compound & case & method & remark & result \\
\hline
O vacancy with added S near the amorphous Al2O3/amorphous InGaZnO4 interface & a-InGaZnO4 side of interface 1, d = 1.5 Å & HSE06 & one site in one model; a nearby site is lower; a lower state of another sort isn't counted; a lower structure may be missing; not checked against measurements & dissociation energy for release of a free S atom, defect charge q = +2 in both initial and final states 2.90 eV; S binding energy with E_F at the valence band edge of a-InGaZnO4 (free-atom reference, positive = bound) 2.90 eV; E_b(S) at E_F = midgap of a-InGaZnO4 (vs. free S atom, E_b > 0 means bound) 2.90 eV; energy required to remove the S atom to a free atom, with the Fermi level at the CBM of amorphous InGaZnO4 4.36 eV \\
an O vacancy with added S near the interface of amorphous SiO2 on amorphous InGaZnO4 (model 2) & 3.2 Å into the amorphous InGaZnO4 from interface 1 & r2SCAN & one site in one model; not checked against measurements & dissociation energy for release of a free S atom, defect charge q = 0 in both initial and final states 5.08 eV; energy required to remove the S atom to a free atom, with the Fermi level at the CBM of amorphous InGaZnO4 5.08 eV \\